First-principles data

Crystal; Theory; Remark; k_edge per path for hopping along the step foot (T = 25 °C) [s⁻¹]; k_edge per path for hopping along the step foot (T = 100 °C) [s⁻¹]; k_edge per path for hopping along the step foot (T = 250 °C) [s⁻¹]; k_edge per path for hopping along the step foot (T = 400 °C) [s⁻¹]
Ag monomer at a close-packed step on Au(100); transition-state theory on r²SCAN+rVV10; this method missed its lab check on barriers; 2.6e+06; 4.2e+07; 1e+09; 6.1e+09